formula	space group	functional	result
La3Pt4Sn4	Immm	DFT-r2SCAN	imaginary part of the interband dielectric function at 3 eV 11; imaginary part of the interband dielectric function at 5 eV 8.6
ZrCu3	Fm-3m	DFT-r2SCAN	imaginary part of the interband dielectric function at 0.5 eV 87; imaginary part of the interband dielectric function at 0.75 eV 33; imaginary part of the interband dielectric function at 1 eV 20; imaginary part of the interband dielectric function at 1.25 eV 15; imaginary part of the interband dielectric function at 1.5 eV 12; imaginary part of the interband dielectric function at 2 eV 9.9
RuRhIn2	Fm-3m	DFT-r2SCAN	imaginary part of the interband dielectric function at 3 eV 13; imaginary part of the interband dielectric function at 5 eV 5.1
Pd6As	P4/mmm	DFT-r2SCAN	imaginary part of the interband dielectric function at 0.5 eV 86; imaginary part of the interband dielectric function at 0.75 eV 67; imaginary part of the interband dielectric function at 1 eV 40; imaginary part of the interband dielectric function at 1.25 eV 25; imaginary part of the interband dielectric function at 1.5 eV 23; imaginary part of the interband dielectric function at 2 eV 17
ErAl	Pbcm	DFT-r2SCAN	imaginary part of the interband dielectric function at 0.5 eV 68; imaginary part of the interband dielectric function at 0.75 eV 48; imaginary part of the interband dielectric function at 1 eV 42; imaginary part of the interband dielectric function at 1.25 eV 31; imaginary part of the interband dielectric function at 1.5 eV 31; imaginary part of the interband dielectric function at 2 eV 19
Cu4Zn3Ga	P4/mmm	DFT-r2SCAN	imaginary part of the interband dielectric function at 0.5 eV 37; imaginary part of the interband dielectric function at 0.75 eV 8.7; imaginary part of the interband dielectric function at 1 eV 2.9; imaginary part of the interband dielectric function at 1.25 eV 1.5; imaginary part of the interband dielectric function at 1.5 eV 1.0; imaginary part of the interband dielectric function at 2 eV 8.1
Mg4Pd3As	R-3m	DFT-r2SCAN	imaginary part of the interband dielectric function at 0.5 eV 73; imaginary part of the interband dielectric function at 0.75 eV 41; imaginary part of the interband dielectric function at 1 eV 24; imaginary part of the interband dielectric function at 1.25 eV 18; imaginary part of the interband dielectric function at 1.5 eV 20; imaginary part of the interband dielectric function at 2 eV 18
YPt4Au	F-43m	DFT-r2SCAN	imaginary part of the interband dielectric function at 3 eV 17; imaginary part of the interband dielectric function at 5 eV 8.4